| Compound | System | Functional | Remark | C_Q (e²qQ/h) of ¹⁷O [MHz] | Electric field gradient asymmetry parameter |
|---|---|---|---|---|---|
| amorphous InGaZnO₄ | O atom (bonded to 1 Ga and 2 Zn; to 2 Ga and 1 Zn without the defect; 3.43 Å from the defect) at interstitial H (charge -1; as a hydroxyl; nearest metals Ga at 2.5 Å, In at 2.7 Å, In at 2.9 Å, In at 2.9 Å and Zn at 3.0 Å) | r²SCAN | such values missed their lab check; a learned potential made the glass; it may ionize in a larger cell; metals trap two of the electrons, and in HSE06 such forms are almost never as stable as charge +1; includes a lasting rearrangement of the glass | 5.59 | 0.46 |